Simulation summary

At the r²SCAN+U and HSE06 level, BaMnO4B [No. 62] shows a clamped-ion dielectric permittivity ε(∞) of 3.70, a lattice contribution to the static dielectric constant of 9.18, a n of 1.92, a birefringence δ of 0.171, a normal-incidence reflectance below the band gap of 0.100 and an optical polarizability of 10.1 Å³ per formula unit. At the r²SCAN and r²SCAN+rVV10 level, Au2CaF12 [No. 5] shows a highest polar longitudinal optical phonon frequency of 677 cm^-1. According to HSE06 + spin-orbit coupling, NbCu3Te3S [No. 160] has a S_undoped(900 K) of 382 uV/K. At the DFT (r2SCAN) level, SbOF3 [P212121] (at 300 K) shows an a-axis lattice thermal conductivity of a single 100 nm grain of 1.4 W/m-K, a grain-interior phonon thermal conductivity parallel to b at 100 nm grain size of 1.4 W/m-K and a phonon thermal conductivity in the c direction inside one 100 nm grain of 1.6 W/m-K. At the r²SCAN+U level, LaCrP2O8 [No. 147] shows a phonon cutoff frequency of 1185 cm^-1, a highest Γ-point LO phonon wavenumber of 1152 cm^-1, an average phonon frequency of 488 cm^-1, a first-moment Debye temperature of 936 K, a widest gap in the phonon density of states of 344 cm^-1 and a zero-point vibrational energy of 90.8 meV atom⁻¹. According to DFT (r2SCAN), SnBa2 [No. 62] (calculated at 600 K) has an a-axis lattice thermal conductivity of a single 100 nm grain of 0.39 W/m-K, a grain-interior phonon thermal conductivity parallel to b at 100 nm grain size of 0.40 W/m-K and a phonon thermal conductivity in the c direction inside one 100 nm grain of 0.43 W/m-K. According to r²SCAN + spin-orbit coupling, Ca5Ge3 [No. 140] (remark: The undoped crystal's own electrons and holes change the coefficient by 10 μV/K or more up to 10²¹ per cm³ at 300 K, up to 10²¹ at 600 K and up to 10²¹ at 900 K, and the second set's often at heavier doping and lower temperature too. Those values, of which some even have their sign reversed, hang on the overlap, and on giving electrons and holes the same relaxation time. r2SCAN can close a real gap. HSE06 gives these bands no gap) has an a-axis electrical conductivity per relaxation time σ/τ of the undoped material at 300 K of 12 ×10¹⁸ per Ω m s, an a-axis electrical conductivity per relaxation time σ/τ of the undoped material at 600 K of 19 ×10¹⁸ per Ω m s, an a-axis electrical conductivity per relaxation time σ/τ of the undoped material at 900 K of 27 ×10¹⁸ per Ω m s, a relaxation-time-normalized electrical conductivity of the undoped crystal parallel to the c axis at 300 K of 12 ×10¹⁸ per Ω m s, a relaxation-time-normalized electrical conductivity of the undoped crystal parallel to the c axis at 600 K of 12 ×10¹⁸ per Ω m s and a relaxation-time-normalized electrical conductivity of the undoped crystal parallel to the c axis at 900 K of 14 ×10¹⁸ per Ω m s. According to DFT (r2SCAN), PbAl5Ba5 [No. 187] has a 298 K rms displacement ⟨u_c²⟩^(1/2) of barium atoms of 0.128 Å, an rms displacement of Ba perpendicular to c at 298 K of 0.132 Å, a 298 K rms displacement ⟨u_c²⟩^(1/2) of aluminum atoms of 0.112 Å, an rms displacement of Al perpendicular to c at 298 K of 0.114 Å, a 298 K rms displacement ⟨u_c²⟩^(1/2) of lead atoms of 0.144 Å and an rms displacement of Pb perpendicular to c at 298 K of 0.137 Å. At the r²SCAN + spin-orbit coupling level, electrons as charge carriers in ScBiS3 [No. 11] (remark: The undoped crystal's own electrons and holes change the coefficient by 10 μV/K or more up to 10¹⁸ per cm³ at 900 K, and the second set's often at heavier doping and lower temperature too. Those values hang on the gap, and on giving electrons and holes the same relaxation time. r2SCAN usually makes a gap too narrow. HSE06 gives these bands a gap of 1.39 eV) shows a Seebeck coefficient S at T = 300 K and doping concentration 1e+18 cm⁻³ of -546 uV/K, a Seebeck coefficient S at T = 300 K and doping concentration 1e+19 cm⁻³ of -349 uV/K, a Seebeck coefficient S at T = 300 K and doping concentration 1e+20 cm⁻³ of -160 uV/K and a Seebeck coefficient S at T = 300 K and doping concentration 1e+21 cm⁻³ of -21 uV/K. According to DFT (r2SCAN), post-perovskite NaZnF3 [Cmcm] (at 300 K) has a third-order force as a percentage of the second-order force for classical thermal displacements of 25, a 4ph percentage of the scattering rate of heat-carrying modes of 20 and an off-diagonal contribution to lattice thermal conductivity in percent of 19. According to HSE06 + spin-orbit coupling, electrons as charge carriers in RbVO8I2 [No. 2] (remark: The electrons are so heavy that they may hop rather than move in bands, which the calculation assumes) has a Seebeck coefficient S at T = 900 K and doping concentration 1e+18 cm⁻³ of -785 uV/K, a Seebeck coefficient S at T = 900 K and doping concentration 1e+19 cm⁻³ of -587 uV/K, a Seebeck coefficient S at T = 900 K and doping concentration 1e+20 cm⁻³ of -388 uV/K and a Seebeck coefficient S at T = 900 K and doping concentration 1e+21 cm⁻³ of -188 uV/K. At the DFT (r2SCAN) level, SnBa3O4 [No. 31] shows a largest electronic linear electro-optic coefficient r^el of 0.51 pm/V. According to DFT (r2SCAN), ZnAg6F8 [No. 148] has a √⟨u²⟩ per Cartesian component for Ag at 0 K of 0.049 Å, a √⟨u²⟩ per Cartesian component for Zn at 0 K of 0.044 Å and a √⟨u²⟩ per Cartesian component for F at 0 K of 0.072 Å. At the hybrid DFT (HSE06) level, Ca2BaP2 [No. 164] shows a clamped-ion dielectric permittivity ε(∞) of 5.93, a n of 2.43, a birefringence δ of 0.051, a normal-incidence reflectance below the band gap of 0.174 and an optical polarizability of 22.7 Å³ per formula unit. According to HSE06 + spin-orbit coupling, electrons as charge carriers in AlGeS [No. 166] has a Seebeck coefficient S at T = 300 K and doping concentration 1e+18 cm⁻³ of -560 uV/K, a Seebeck coefficient S at T = 300 K and doping concentration 1e+19 cm⁻³ of -362 uV/K, a Seebeck coefficient S at T = 300 K and doping concentration 1e+20 cm⁻³ of -172 uV/K and a Seebeck coefficient S at T = 300 K and doping concentration 1e+21 cm⁻³ of -48 uV/K. At the r²SCAN + spin-orbit coupling level, electrons as charge carriers in ThOS [No. 129] shows a Seebeck coefficient S at T = 900 K and doping concentration 1e+18 cm⁻³ of -557 uV/K, a Seebeck coefficient S at T = 900 K and doping concentration 1e+19 cm⁻³ of -360 uV/K and a Seebeck coefficient S at T = 900 K and doping concentration 1e+20 cm⁻³ of -175 uV/K. According to r²SCAN + spin-orbit coupling, hole-type charge carriers in Lu4Ba3O9 [No. 146] (remark: The holes are so heavy that they may hop rather than move in bands, which the calculation assumes) has a Seebeck coefficient S at T = 300 K and doping concentration 1e+18 cm⁻³ of 714 uV/K, a Seebeck coefficient S at T = 300 K and doping concentration 1e+19 cm⁻³ of 517 uV/K, a Seebeck coefficient S at T = 300 K and doping concentration 1e+20 cm⁻³ of 324 uV/K and a Seebeck coefficient S at T = 300 K and doping concentration 1e+21 cm⁻³ of 150 uV/K. At the HSE06 + spin-orbit coupling level, electrons as charge carriers in Al3YC3 [No. 194] shows a Seebeck coefficient S at T = 600 K and doping concentration 1e+18 cm⁻³ of -545 uV/K, a Seebeck coefficient S at T = 600 K and doping concentration 1e+19 cm⁻³ of -366 uV/K, a Seebeck coefficient S at T = 600 K and doping concentration 1e+20 cm⁻³ of -181 uV/K and a Seebeck coefficient S at T = 600 K and doping concentration 1e+21 cm⁻³ of -59 uV/K. According to r²SCAN and HSE06, CuZn2WO6 [P1] (remark: signs depend on the cell's orientation) has a piezoelectric modulus e11 of -0.03 C/m², a piezoelectric modulus e12 of -1.26 C/m², a piezoelectric modulus e13 of -1.27 C/m², a piezoelectric modulus e14 of -0.16 C/m², a piezoelectric modulus e15 of 0.35 C/m² and a piezoelectric modulus e16 of -0.08 C/m². According to r²SCAN+rVV10, 6R-TaSe2 [R3m] (remark: without LO-TO splitting) has a highest optical phonon frequency at Γ of 272 cm^-1. According to DFT (r2SCAN), the Si 2p core level of MgZnSi2P4 [I-4] (reference: silicon, in space group 227) has a binding energy E_B (E_VBM = 0) of 99.68 eV, a chemical shift of the core level of 0.89 eV, an initial-state shift of 0.67 eV and a core-level shift due to final-state effects of 0.22 eV. According to DFT (r2SCAN), HfTi2Pt4Sb4 [I-42m] (at 300 K) has an a-axis lattice thermal conductivity of 9.7 W/m-K, a LTC along the b-axis of 9.7 W/m-K and a lattice thermal conductivity along [001] of 9.7 W/m-K. According to r²SCAN+rVV10, Sr3BaSb2O [No. 107] has a √⟨u²⟩ per Cartesian component for Ba at 0 K of 0.042 Å, a √⟨u²⟩ per Cartesian component for Sr at 0 K of 0.044 Å, a √⟨u²⟩ per Cartesian component for Sb at 0 K of 0.040 Å and a √⟨u²⟩ per Cartesian component for O at 0 K of 0.065 Å. According to DFT (r2SCAN), D022 Ni3V has a √⟨u²⟩ per Cartesian component for V at 298 K of 0.061 Å and a √⟨u²⟩ per Cartesian component for Ni at 298 K of 0.063 Å.